DFT results

According to a constant relaxation time in r²SCAN with spin-orbit coupling, orthorhombic Ir2SnSb4Te [No. 58] (temperature: 900, doping: 20) has an n-type Seebeck coefficient S (CRTA, n = 10²⁰ cm⁻³, T = 900 K) of -225 μV/K and a S (p-type, 10²⁰ cm⁻³, 900 K, constant τ) of 86 μV/K.